Compound & Symmetry & Method & Formation enthalpy [eV atom⁻¹] \\
\hline
Ti$_3$Os$_4$Si & Im$\bar{3}$m & r²SCAN & -0.74 \\